An added N atom (bonded to 3 Hf at 2.03 to 2.09 Å; 4.5 Å into the monoclinic HfO2(010) from the electrode's outer plane) at N on O's site (4.5 Å into the monoclinic HfO2(010) from the electrode's outer plane) in a stack of monoclinic HfO2(010) between Mo(110) electrodes with 5.6 more O per nm² was studied in r²SCAN ΔSCF (remark: atoms' shifts narrowly missed their lab check; one small model of the interface; the oxide's binding energies are probably too high), where its Fermi-level-referenced N 1s binding energy (calibrated with one measured line) equals 395.66 eV.
The 17 O atoms (those within 4 Å of the defect) at an O vacancy holding one H (charge -1; as H on metal; the missing O was bonded to 4 In; nearest metals In at 1.9 Å, In at 2.0 Å, In at 2.3 Å, In at 2.9 Å and Zn at 3.7 Å) in amorphous InZnO_x (In/Zn = 5/1) was studied in DFT-r2SCAN (remark: not checked against measurements; a learned potential made the glass; it may ionize in a larger cell; metals trap two of the electrons, and in HSE06 such forms are almost never as stable as charge +1; without the cell's charged background, about 0.2 eV higher per unit of positive charge), where its mean initial-state ΔEB(O 1s) relative to the same atoms with no defect equals -0.12 eV.
A pair made of nitrogen replacing oxygen and nitrogen replacing oxygen in ZnGaInO₄ (#10) (Ga and Zn ordered in rows, charge -1, spin 1/2, on the O site with 2 Ga and 2 Zn at a mean 2.03 Å and the O site with 2 Ga and 2 Zn at a mean 2.03 Å, about C1 symmetry, nucleus: O with 2 Ga at 1.87 to 2.19 Å and 2 Zn at 1.97 Å, 2.77 Å from the atom with the most spin) was studied in r²SCAN on HSE06 geometries, where its spin density integrated over the atom's Voronoi cell equals 0.032 electrons.
the aqueous cleavage of the Si-O bond of Si(CF₃)(OH)₂-OSiH₃ (a cluster model of a low-k film or a silane's monolayer) by acid hydrolysis with H₃O⁺ (3 additional explicit water molecules, 1 M etchant, associative mechanism) was studied in LC-ωPBE-D3(BJ)/SMD//B3LYP-D4 (remark: this method missed its lab check; probably too high, as the hydronium must stay beside the bond), where its ΔG of the product complex vs. separated reactants (25 °C) equals 60.2 kJ/mol.
Within r²SCAN-D4/SMD//B3LYP-D4, the aqueous cleavage of the Si-P bond of Si(OH)3-PH2 (a cluster model of phosphorus-doped silicon) by F⁻ (3 additional explicit water molecules, 1 M etchant, associative mechanism) (remark: this method missed its lab check) is found to have a ΔG of the product complex vs. separated reactants (25 °C) of -55.2 kJ/mol.
Within r²SCAN-D4/SMD//B3LYP-D4, aqueous Si-Si bond oxidation by H₂O₂ with added HF in the Si(SiH₃)₃-SiH₃ cluster used to model silicon (3 additional explicit water molecules, 1 M preassociated etchant, stepwise oxidation) (remark: this method missed its lab check) is found to have an overall free-energy barrier ΔG‡ (25 °C, largest climb from the reactants or any earlier minimum) of 89.5 kJ/mol and a log10 of the reaction rate per bond in 1/s from the Eyring equation at 25 °C with the preassociated etchant complex at 1 M of -2.9.
Within DFT-r2SCAN, Zn on Ag's site next to a vacancy of Ag in Ag (Fm-3m) (in the lowest form on its migration path) (remark: a rival form or path lies close; the same calculation in PBEsol missed its lab check) is found to have a lowest principal value of the force dipole tensor (positive when it dilates the crystal) of -6.0 eV, an intermediate eigenvalue of the elastic dipole tensor (positive for lattice expansion) of -5.6 eV and a largest principal value of the elastic dipole tensor (positive for lattice expansion) of -5.6 eV.
Mo in place of one Si atom in the top plane of the Si/Ti-terminated C54-TiSi2(131) surface (axes a < b < c) was studied in r²SCAN+rVV10 on rescaled rev-vdW-DF2 geometries (remark: the same calculation in rev-vdW-DF2 missed its lab check on pure metals), where its energy to replace one silicon atom with molybdenum using the elemental solids as reservoirs equals 1.79 eV and its impurity segregation energy, E(this site) − E(same site type 4.6 Å deep) equals 0.03 eV.
the gas-phase ion-pair formation e⁻ + Pt(CO)3(py) → Pt(CO)2(py)⁻ (as loosely held pieces) + CO⁺ + e⁻ (py: pyridine) was studied in ωB97M-V//ωB97X-D3(BJ) (remark: not checked against measurements), where its thermochemical reaction threshold ΔE(0 K) equals 14.22 eV.
Cadmium diffusion via vacancies in ZrN (#225) (substitutional on the N site, paired with V_N) was studied in DFT-r2SCAN, where its Bader charge on Cd at the saddle point equals -1.45 e, its magnetic moment of Cd at the transition state equals 0 Bohr magnetons, its relaxation volume ΔV_rel at the transition state equals 27.7 Å³, its d_min(Cd-Zr) at the TS equals 2.50 Å and its d_min(Cd-N) at the TS equals 3.19 Å.
Within DD-PBE0 on HSE06 geometries, Al on Sn's site next to Al on Sn's site in rutile SnO2 (P42/mnm) (charge -1, spin 1/2, about Cs symmetry, nucleus: Sn with 6 O at 2.05 to 2.11 Å, 3.55 Å from the atom with the most spin) (remark: the isotropic part lacks core polarization) is found to have a ¹¹⁹Sn isotropic hyperfine parameter of 12.9 MHz and an A_dip(¹¹⁹Sn) (A∥ = A_iso + 2A_dip) of -0.54 MHz.
(001) cleavage of AuCu (#123) (L1_0 phase, Cu/Au terminations, interlayer spacing of 1.79 Å at the cleavage plane) was studied in DFT-r2SCAN, where its decohesion energy without relaxation at a separation of 1.4 Å beyond the equilibrium interplanar spacing equals 2.005 J m-2, its decohesion energy without relaxation at a separation of 1.9 Å beyond the equilibrium interplanar spacing equals 2.408 J m-2, its decohesion energy without relaxation at a separation of 2.6 Å beyond the equilibrium interplanar spacing equals 2.686 J m-2, its decohesion energy without relaxation at a separation of 3.6 Å beyond the equilibrium interplanar spacing equals 2.818 J m-2 and its energy per unit area to pull the two halves far apart without relaxation equals 2.860 J m-2.
the reaction Sc(Me-amd)3* + H* → Sc(Me-amd)2* + HMe-amd* on Sc/Si-terminated ScSi(010) (axes c < a < b) (HMe-amd: N,N'-dimethylacetamidine, Me-amd: N,N'-dimethylacetamidinate) was studied in harmonic transition-state theory on rev-vdW-DF2 (remark: this method missed its lab check on barriers; the saddle is only one stage's, and another may be higher; DFT didn't follow the whole path), where its log10 of the forward rate constant in s⁻¹ at 200 °C, per site at unit coverages equals -3.4, its log10 of the forward rate constant in s⁻¹ at 300 °C, per site at unit coverages equals -0.6, its log10 of the forward rate constant in s⁻¹ at 400 °C, per site at unit coverages equals 1.4 and its log10 of the reverse rate constant in s⁻¹ at 300 °C, per site at unit coverages equals 4.1.
an O vacancy with added 2 H near the interface of Si4O5N2 on Si(001) (0.6 Å into the amorphous Si4O5N2 from interface 1) was studied in DFT-HSE06 (remark: one site in one model; not checked against measurements), where its ΔE_pass (molecular H₂ reference, EF at Si midgap, negative if exothermic) equals -1.77 eV.
The reaction Si-Si + H2 → Si-H + H-Si of one molecule with one Si-Si bond in amorphous silicon nitride with excess silicon and 13 at.% incorporated H (SiN:H, simulated as Si₅₂N₅₆H₁₆) (at one 2.37 Å bond picked as typical, with the attacked Si bonded to 2 N and 2 Si, and the leaving Si to 1 H, 2 N and 1 Si at angles of 100°, 114° and 119° to the bond) was studied in rev-vdW-DF2 on r²SCAN+rVV10 geometries (remark: barely checked against measurements; the glass is a bond-switching model; other bonds change too; probably about 0.2 eV too low, to judge by coupled cluster on molecules; the highest of 2 saddles; a higher saddle may lie on the way), where its transition state energy ETS (referenced to the free gas and pristine glass) equals 2.74 eV and its activation energy relative to the molecule's lowest-energy state next to the bond equals 2.86 eV.
A pair made of nitrogen replacing oxygen and a lanthanum-site vacancy in rhombohedral AlLaO₃ (defect charge of +2) was studied in DFT-r2SCAN (remark: such values missed their lab check, which had only other elements), where its initial-state Al 2p core-level shift ΔEB with respect to the perfect crystal for the atom at 2.8 Å from the defect centre equals 0.31 eV, its initial-state Al 2p core-level shift ΔEB with respect to the perfect crystal for the atom at 3.0 Å from the defect centre equals 0.28 eV, its Al 2p binding energy shift from the defect-free crystal in the initial-state approximation, for one atom 3.2 Å from the defect centre (lower value of 2 site types at this distance) equals 0.46 eV and its initial-state Al 2p core-level binding energy shift relative to the pristine crystal for an atom 3.2 Å from the defect center (higher value of 2 inequivalent site types at that distance) equals 0.71 eV.